DFT results

Crystal, Symmetry, Functional, Remark, Result, experiment
rhombohedral SnCdPb₂Se₄, "R3m, No. 160", MACE-MPA-0 (machine-learned potential), -, elastic tensor component C44 21.93 GPa; Voigt-Reuss-Hill Poisson ratio ν_VRH 0.342; longitudinal sound speed in the polycrystalline material 3.123 km/s; aggregate shear-wave velocity VS 1.529 km/s; elastic Debye temperature θD 168.8 K, -
rhombohedral Pd₂Mo₃V₃, "R32, No. 155", PET-OMat-S (machine-learned potential), -, elastic tensor component C44 79.17 GPa; Voigt-Reuss-Hill Poisson ratio ν_VRH 0.386; longitudinal sound speed in the polycrystalline material 5.533 km/s; aggregate shear-wave velocity VS 2.388 km/s; elastic Debye temperature θD 327.8 K, -
trigonal Mg₂CaP₂O₈, "P3̄, No. 147", MACE-MPA-0 (machine-learned potential), -, elastic tensor component C44 26.48 GPa; Voigt-Reuss-Hill Poisson ratio ν_VRH 0.326; longitudinal sound speed in the polycrystalline material 6.836 km/s; aggregate shear-wave velocity VS 3.475 km/s; elastic Debye temperature θD 483.0 K, -
Ta3V2CN4, P-6m2, PET-OMat-S (machine-learned potential), -, elastic tensor component C44 167.0 GPa; Voigt-Reuss-Hill Poisson ratio ν_VRH 0.241; longitudinal sound speed in the polycrystalline material 7.251 km/s; aggregate shear-wave velocity VS 4.236 km/s; elastic Debye temperature θD 644.7 K, -
rhombohedral BeCs₄Sb₂, "R3̄m, No. 166", PET-OMat-S+D3(BJ) (machine-learned potential), -, elastic tensor component C44 3.89 GPa; Voigt-Reuss-Hill Poisson ratio ν_VRH 0.303; longitudinal sound speed in the polycrystalline material 2.195 km/s; aggregate shear-wave velocity VS 1.167 km/s; elastic Debye temperature θD 106.0 K, -
rhombohedral Sn₂InCuO₆, "R3, No. 146", MACE-MPA-0 (machine-learned potential), -, elastic tensor component C44 34.48 GPa; Voigt-Reuss-Hill Poisson ratio ν_VRH 0.320; longitudinal sound speed in the polycrystalline material 5.114 km/s; aggregate shear-wave velocity VS 2.632 km/s; elastic Debye temperature θD 375.2 K, -
hexagonal ordered YNiGe₀.₅Si₀.₅, "P6̄m2, No. 187", PET-OMat-S (machine-learned potential), -, elastic tensor component C44 51.43 GPa; Voigt-Reuss-Hill Poisson ratio ν_VRH 0.350; longitudinal sound speed in the polycrystalline material 4.502 km/s; aggregate shear-wave velocity VS 2.163 km/s; elastic Debye temperature θD 275.4 K, -
tetragonal PdPtAl₂, "P4/mmm, No. 123", PET-OMat-S (machine-learned potential), -, elastic tensor component C44 76.10 GPa; Voigt-Reuss-Hill Poisson ratio ν_VRH 0.374, -
MgZn2S2Se, P3m1, PET-MAD-S 1.6 (machine-learned potential), -, elastic tensor component C44 23.40 GPa; Voigt-Reuss-Hill Poisson ratio ν_VRH 0.311; longitudinal sound speed in the polycrystalline material 5.140 km/s; aggregate shear-wave velocity VS 2.693 km/s; elastic Debye temperature θD 321.8 K, -
Cu, Fm-3m, r2SCAN meta-GGA, -, elastic tensor component C44 89.92 GPa; Voigt-Reuss-Hill Poisson ratio ν_VRH 0.342; longitudinal sound speed in the polycrystalline material 5.080 km/s; aggregate shear-wave velocity VS 2.487 km/s; elastic Debye temperature θD 368.7 K, "C44 75.4 GPa (cubic, single crystal, 298 K), Poisson's ratio 0.343 (rolled), longitudinal speed of sound 4620 m/s (mode not stated in source), transverse speed of sound 2.26 km/s (polycrystal, 293 K), Debye temperature 310 K (fcc, 298 K)"
CaSnS2, P4/mmm, PET-MAD-S 1.6 (machine-learned potential), -, elastic tensor component C44 19.01 GPa; Voigt-Reuss-Hill Poisson ratio ν_VRH 0.279; longitudinal sound speed in the polycrystalline material 5.050 km/s; aggregate shear-wave velocity VS 2.798 km/s; elastic Debye temperature θD 321.3 K, -
Na2AgAsS4, I-4, MACE-MPA-0 (machine-learned potential), -, elastic tensor component C44 9.78 GPa; Voigt-Reuss-Hill Poisson ratio ν_VRH 0.338; longitudinal sound speed in the polycrystalline material 3.530 km/s; aggregate shear-wave velocity VS 1.745 km/s; elastic Debye temperature θD 203.5 K, -
tetragonal Ag₂CaSiS₄, "I4̄2m, No. 121", PET-OMAD-S (machine-learned potential), -, elastic tensor component C44 18.91 GPa; Voigt-Reuss-Hill Poisson ratio ν_VRH 0.411; longitudinal sound speed in the polycrystalline material 4.117 km/s; aggregate shear-wave velocity VS 1.597 km/s; elastic Debye temperature θD 192.1 K, -
tetragonal ZnPd₆Y, "P4/mmm, No. 123", MACE-MPA-0 (machine-learned potential), -, elastic tensor component C44 54.98 GPa; Voigt-Reuss-Hill Poisson ratio ν_VRH 0.362; longitudinal sound speed in the polycrystalline material 4.131 km/s; aggregate shear-wave velocity VS 1.921 km/s; elastic Debye temperature θD 252.3 K, -
hexagonal InTi₄N₂S, "P6̄m2, No. 187", SevenNet-l3i5 (machine-learned potential), -, elastic tensor component C44 60.74 GPa; Voigt-Reuss-Hill Poisson ratio ν_VRH 0.312; longitudinal sound speed in the polycrystalline material 6.819 km/s; aggregate shear-wave velocity VS 3.567 km/s; elastic Debye temperature θD 499.6 K, -
tetragonal GaCuMg₄, "I422, No. 97", PET-MAD-S 1.6 (machine-learned potential), -, elastic tensor component C44 34.58 GPa; Voigt-Reuss-Hill Poisson ratio ν_VRH 0.285, -
rhombohedral GaCdSbSe, "R3m, No. 160", PET-OMat-S (machine-learned potential), -, elastic tensor component C44 17.84 GPa; Voigt-Reuss-Hill Poisson ratio ν_VRH 0.295; longitudinal sound speed in the polycrystalline material 3.617 km/s; aggregate shear-wave velocity VS 1.951 km/s; elastic Debye temperature θD 208.6 K, -
Mg2NiZn, Fm-3m, HSE06 hybrid DFT, -, elastic tensor component C44 65.27 GPa; Voigt-Reuss-Hill Poisson ratio ν_VRH 0.293, -
tetragonal CuTiSi₂, "P4/nmm, No. 129", PET-OMat-S (machine-learned potential), -, elastic tensor component C44 105.1 GPa; Voigt-Reuss-Hill Poisson ratio ν_VRH 0.225; longitudinal sound speed in the polycrystalline material 6.953 km/s; aggregate shear-wave velocity VS 4.140 km/s; elastic Debye temperature θD 569.3 K, -
tetragonal AlCuPt₂, "I4/mmm, No. 139", PET-OMat-S (machine-learned potential), -, elastic tensor component C44 85.54 GPa; Voigt-Reuss-Hill Poisson ratio ν_VRH 0.333; longitudinal sound speed in the polycrystalline material 4.518 km/s; aggregate shear-wave velocity VS 2.259 km/s; elastic Debye temperature θD 312.4 K, -
hexagonal WAs₂, "P6₃/mmc, No. 194", MACE-MPA-0 (machine-learned potential), doubtful: it relaxed to a cell whose proportions differ from the given one's by over 8%, elastic tensor component C44 12.42 GPa; Voigt-Reuss-Hill Poisson ratio ν_VRH 0.369; longitudinal sound speed in the polycrystalline material 4.093 km/s; aggregate shear-wave velocity VS 1.864 km/s; elastic Debye temperature θD 235.0 K, -
cubic GaPtGe, "F4̄3m, No. 216", HSE06 hybrid DFT, -, elastic tensor component C44 31.43 GPa; Voigt-Reuss-Hill Poisson ratio ν_VRH 0.405; longitudinal sound speed in the polycrystalline material 3.976 km/s; aggregate shear-wave velocity VS 1.591 km/s; elastic Debye temperature θD 205.8 K, -
tetragonal MgBaSb, "I4/mmm, No. 139", PET-OMat-S (machine-learned potential), -, elastic tensor component C44 9.44 GPa; Voigt-Reuss-Hill Poisson ratio ν_VRH 0.275; longitudinal sound speed in the polycrystalline material 3.322 km/s; aggregate shear-wave velocity VS 1.852 km/s; elastic Debye temperature θD 190.2 K, -
rhombohedral Al₄Nb, "R3̄m, No. 166", MACE-MPA-0 (machine-learned potential), -, elastic tensor component C44 39.40 GPa; Voigt-Reuss-Hill Poisson ratio ν_VRH 0.384; longitudinal sound speed in the polycrystalline material 5.961 km/s; aggregate shear-wave velocity VS 2.587 km/s; elastic Debye temperature θD 338.5 K, -